First-principles data

compound & symmetry & case & theory & remark & calculated Eg^dir [eV] & experiment \\
\hline
orthorhombic CaCsI2Br & Pmmm & (001) in-plane biaxial strain of -1% & DFT-LDA & - & 3.397 & - \\
InB3N2P2 & Pmm2 & - & DFT-LDA & - & 0.664 & - \\
SrBrI & - & isolated sheet & HSE06@PBE & - & 5.494 & - \\
trigonal ZnCdTe2 & P3m1 & (0001) in-plane biaxial strain of -2.4% & HSE & - & 1.454 & - \\
CuPt-ordered Ga2PAs & R3m & +3% uniaxial strain along [0001] & HSE06@PBE & - & 1.184 & GaP0.5As0.5 (alloy, F-43m): smallest direct gap = 2.04 eV (polycrystal, 1e+17 carriers per cm³, 300 K, electroreflectance) \\
trigonal ZnCdO2 & P3m1 & (0001) in-plane biaxial strain of +1.5% & revPBE & - & 0.170 & - \\
monoclinic Ga2InP2As & Cm & - & HSE06+D3(BJ) & - & 1.703 & - \\
monoclinic Al2In2As2SbP & Pm & (100) in-plane biaxial strain of -1% & HSE & - & 1.048 & - \\
trigonal Ga6In2Se5S3 & P3m1 & (0001) in-plane biaxial strain of -1.5% & HSE06@PBE & - & 1.768 & - \\
monoclinic GeSi5N8 & Pm & (001) plane strained biaxially by -4.5%, remaining dimensions unchanged & HSE06@PBE & - & 6.107 & - \\
orthorhombic SnO & Pmn21 & - & HSE06@PBE & - & 2.728 & SnO (P4/nmm): smallest direct gap = 2.27 eV \\
rhombohedral BiLi3S3 & R3c & P = 20 GPa & HSE03 & - & 2.716 & - \\
rhombohedral AlInSb2 & R3m & P = 8 GPa & GGA-PBEsol & - & 1.055 & - \\
tetragonal AlScN2 & P4/mmm & applied [100]–[001] shear of +4.5% & GW (G0W0@PBE) & - & 1.648 & - \\
monoclinic AlGa2SbAs2 & Cm & (001) in-plane biaxial strain of +1% & DFT-LDA & - & 0.566 & - \\
AuLi5Cl6 & R3 & -1.2% uniaxial strain along [0001] & PBE0@PBE & - & 4.679 & - \\
InAgTi2O6 & I-42m & - & MS2 & - & 1.619 & - \\
trigonal Ga3PAs2 & P3m1 & - & GGA-PBE & - & 0.504 & - \\
2H-SiGe & - & [1-100] axis strained uniaxially by -2% & DFT-LDA & doubtful: the gap is so narrow that the bands may be crossed or inverted & 0.587 & - \\
trigonal Al3Tl3P3SbAs2 & P31m & - & B3LYP & - & 1.032 & - \\
orthorhombic Au2RbKO4 & Amm2 & - & HSE06@PBE & - & 3.663 & - \\
calcite-type GaBO3 & R-3c & - & HSE & - & 6.301 & - \\
rhombohedral GaSc3O6 & R3 & - & PBE0 & - & 6.740 & - \\
cubic In3AlAs4 & P-43m & applied [110]–[001] shear of +3% & GGA-PBE & doubtful: the gap is so narrow that the bands may be crossed or inverted & 0.059 & - \\